- rhombohedral Y3AlO6 (space group #146): r2SCAN meta-GGA V/N 12.6 Å³ per atom